bare W(110), ordered monolayer of the phosphonic acid C6H7O3P (R-PO(OH)2 → RPO3H* + ½ H2, R = phenyl) | rev-vdW-DF2 (remark: this kind of calculation missed its lab check) | packing density with the lowest energy per molecule among 3.54, 4.04 and 4.72 4.72 molecules/nm²
clean Cu(111), ordered monolayer of the amine C6H7N (R-NH2 → RNH2*, R = phenyl) | r²SCAN+rVV10 on rev-vdW-DF2 geometries (remark: this kind of calculation missed its lab check; at one density or more, not every molecule is bonded to the surface) | packing density with the lowest energy per molecule among 3.64, 4.55 and 5.21 3.64 molecules/nm²
clean (001) surface of monoclinic WO3, ordered monolayer of the phosphonic acid C8H19O3P (R-PO(OH)2 → RPO3H* + H*, R = octyl, H* on a surface anion) | rev-vdW-DF2 (remark: this kind of calculation missed its lab check; at one density or more, protons moved, so the layer isn't quite the equation's product) | most favorable packing density by energy per molecule (1.84 or 3.69) 1.84 molecules/nm²
clean Mo(110), ordered monolayer of the alkyne C6H10 (R-C≡CH → RCC* + ½ H2, R = butyl) | BEEF-vdW on rev-vdW-DF2 geometries (remark: this kind of calculation missed its lab check) | packing density with the lowest energy per molecule among 3.58, 4.09 and 4.77 3.58 molecules/nm²
OH-covered (0001) face of α-Al2O3 bearing 15.3 bridging OH groups per square nanometre, ordered monolayer of the silanetriol C2H8O3Si (O-H* + R-Si(OH)3 → O-Si(OH)2R* + H2O, R = ethyl) | r²SCAN+rVV10 on rev-vdW-DF2 geometries (remark: this kind of calculation missed its lab check; the silanes aren't cross-linked) | most favorable packing density by energy per molecule (3.41 or 5.11) 3.41 molecules/nm²
clean Ru(0001), ordered monolayer of the sulfonic acid C4H10O3S (R-SO3H → RSO3* + ½ H2, R = butyl) | BEEF-vdW on rev-vdW-DF2 geometries (remark: this kind of calculation missed its lab check) | packing density with the lowest energy per molecule among 3.17, 3.97 and 4.54 3.97 molecules/nm²
bare rutile TiO2(110), ordered monolayer of the phosphonic acid C12H27O3P (R-PO(OH)2 → RPO3H* + H*, R = dodecyl, H* on a surface anion) | optB88-vdW on rev-vdW-DF2 geometries (remark: this kind of calculation missed its lab check; sensitive to the slab's thickness; at one density or more, not every molecule is bonded to the surface; at one density or more, protons moved, so the layer isn't quite the equation's product) | packing density with the lowest energy per molecule among 2.61, 3.49 and 5.23 2.61 molecules/nm²
bare monoclinic HfO2(-111), ordered monolayer of the carboxylic acid C13H10O2 (R-COOH → RCOO* + H*, R = biphenyl-4-yl, H* on a surface anion) | rev-vdW-DF2 (remark: this kind of calculation missed its lab check) | most favorable packing density by energy per molecule (2.29 or 4.58) 2.29 molecules/nm²
uncoated Cu2O(111) substrate, ordered monolayer of the thiol C6HF5S (R-SH → RS* + H*, R = pentafluorophenyl, H* on a surface anion) | BEEF-vdW on rev-vdW-DF2 geometries (remark: this kind of calculation missed its lab check; a non-stoichiometric surface may be more stable; at one density or more, the molecules pull a cation off the surface, and may etch it; at one density or more, includes a rearrangement of the surface) | most favorable packing density by energy per molecule (2.15 or 3.23) 2.15 molecules/nm²
β-Si3N4(0001) with 6.0 OH and 6.0 NH per nm², ordered monolayer of the silanetriol C18H40O3Si (O-H* + R-Si(OH)3 → O-Si(OH)2R* + H2O, R = octadecyl) | optB88-vdW on rev-vdW-DF2 geometries (remark: this kind of calculation missed its lab check; the silanes aren't cross-linked) | most favorable packing density by energy per molecule (2 or 4) 2.00 molecules/nm²
α-quartz SiO2(0001) surface with a geminal silanol density of 9.7 nm⁻², ordered monolayer of the aminosilane C10H17NSi (O-H* + R-SiMe2(NMe2) → O-SiMe2R* + HNMe2, R = phenyl) | rev-vdW-DF2 (remark: this kind of calculation missed its lab check; at one density or more, includes a rearrangement of the surface) | packing density with the lowest energy per molecule among 1.95, 2.44 and 3.25 1.95 molecules/nm²
clean Co(0001), ordered monolayer of the phosphonic acid C11H25O4P (R-PO(OH)2 → RPO3H* + ½ H2, R = 11-hydroxyundecyl) | BEEF-vdW on rev-vdW-DF2 geometries (remark: this kind of calculation missed its lab check) | packing density with the lowest energy per molecule among 3.17, 3.81 and 4.76 4.76 molecules/nm²
Si(111), with one H on each top Si atom, ordered monolayer of the alkyne C12H5F17 (Si-H* + R-C≡CH → Si-CH=CHR*, R = 1H,1H,2H,2H-perfluorodecyl) | BEEF-vdW on rev-vdW-DF2 geometries (remark: this kind of calculation missed its lab check) | packing density with the lowest energy per molecule among 2.23, 2.61 and 3.13 3.13 molecules/nm²